Compound; Symmetry; System; Theory; Remark; Result
Pt5Cu2Al7; Cmmm; -1.6% biaxial strain in the (001) plane; PBEsol; doubtful; energy relative to the unstrained cell 4.417 meV/atom
magnesium nickel palladium germanide Mg4NiPdGe2; P-6m2; -; PET-OMat-S (machine-learned potential); -; bulk modulus 75 GPa
LaNiRuGe2; I-4m2; -; PBEsol; -; bulk modulus 125 GPa
intermetallic Ta8Nb2Pt; C2/m; -; PET-OMat-S (machine-learned potential); -; bulk modulus 192 GPa
intermetallic Ti2FeCo9; P4/mmm; -; PBEsol; -; bulk modulus 119 GPa
GeF4; C2/c; -; r2SCAN+D3(BJ); -; mean electron mass 0.71 electron masses
Ti2TaMoCu2; P4mm; -; vdW-DF3-opt1; -; volume 14.7 Å³ per atom
strontium chromium iron phosphide SrCrFeP2; I-4m2; -; HSE06; doubtful; lowest optical phonon at the zone centre (negative if imaginary) 102.7 cm⁻¹